| Crystal | Space group | Theory | Energy of mixing from Al4N3P and Ga4N3P in the Pm structure [meV/atom] |
|---|---|---|---|
| GaAl<sub>3</sub>N<sub>3</sub>P | #6 | PBEsol | 2.121 |